DFT results

At the r2SCAN level, the (10-10) surface of PdCu (space group R-3m) (9.3 Å film) shows a specific surface energy of 1.76 J/m².